Simulation summary

## interstitial oxygen impurity at the asymmetric Σ75 (3 4̄ 0)/(2 1̄1 10) grain boundary with 52.2° misorientation in NiAl (CsCl structure), MLFF-screened site, rank 100 out of 141 counting from the most stable, areal solute concentration 0.81 atoms/nm²
PBEsol results
remark: not checked against measurements; may depend on the cell's size
segregation energy from its most stable site in bulk NiAl (negative if bound): -0.21 eV